Computed values

Task: estimate the r²SCAN result for Hf4SnC2Bi (P-6m2, #187).
Answer: lattice parameter a 3.381 Å and lattice parameter c 14.33 Å

Q: What does r²SCAN give for a gold dopant on a silver site (site 2 of 4) in AgVO3 (P1, #1) (substitution level 1/8)?
A: The lattice parameter a is 3.557 Å, the unit cell dimension b is 8.010 Å, the lattice parameter c is 9.568 Å, the average of the 5 shortest interatomic distances from the doping site is 2.505 Å and the relative change in volume per atom is 1.877 %.

Q: What does r²SCAN give for BaSc2ZrO6 (Pmn2_1, #31)?
A: The lattice parameter a is 7.959 Å, the unit cell dimension b is 5.817 Å and the lattice parameter c is 5.588 Å.

Q: What does r²SCAN give for ScZnSn (Pnma, #62)?
A: The lattice parameter a is 6.796 Å, the unit cell dimension b is 4.298 Å and the lattice parameter c is 8.278 Å.